## BiSbTe$_3$ [No. 160], free-standing 2D crystal, 1-layer
DFT-LDA results
harmonic average of the effective mass of holes over crystal directions: 0.324 m0

## InGa2Al2Sb5 [R3m], (11-20) surface, 8.8 Å film
DFT (PBE) results
valence band maximum below the vacuum level: 4.65 eV

## SnHf$_2$SiO$_8$ [No. 2]
RPBE results
calculated bandgap energy: 2.95 eV

## Y$_2$Pd$_2$Pb [No. 127], neutral Pd-on-Pb antisite (Pd$_{\mathrm{Pb}}$), 30-atom host supercell, chemical potentials taken from the elemental phases
DFT (PBEsol) results
E$_f$: 0.33 eV

## VNbO4 [I-4m2], (100) surface, 5.8 Å film
DFT (PBEsol) results
electron work function: 3.93 eV

## In$_4$Te$_2$SeS [No. 8], free-standing 2D crystal, 2-layer-thick film
r²SCAN+D3(BJ) results
calculated minimum direct band gap: 1.091 eV

## Sc$_3$GaO$_6$ [No. 146]
AM05 results
average volume per atom: 11.2 A^3/atom

## CdHgSSe [No. 160]
HSE03 results
calculated minimum direct band gap: 0.562 eV

## CuCr2Se4 [Fd-3m], neutral N interstitial, 28-atom cell, from the pure elements
PET-OMat-S (machine-learned potential) results
E$_f$: 2.05 eV

## alpha-Zr [P63/mmc], (0001) surface, 12.8 Å film
RPBE results
γ$_{surf}$: 1.48 J m⁻²
experiment: Zr (α (hcp), P63/mmc): mean surface energy 1.9 J/m²

## LuScNi2Sb2 [R3m], (11-20) surface, 6.5 Å film
r2SCAN meta-GGA results
remark: doubtful: it includes the strain energy of another functional's geometry
γ$_{surf}$: 1.48 J m⁻²

## CdHgSe$_2$ [No. 156]
DFT (PBEsol) results
average volume per atom: 28.6 A^3/atom